First-principles data

W at the Σ3 (111)[1-10] symmetric tilt grain boundary in fcc Cu, one solute atom per 0.66 nm²; RPBE (remark: the same calculation in r2SCAN missed its lab check); energy change on moving the solute from a substitutional site in bulk Cu to the most stable segregation site -0.04 eV